Simulation summary

ordered Ac2Te2.5Se0.5 [P2_1/m] was studied in r2SCAN+rVV10, where its E_f equals -1.97 eV per atom.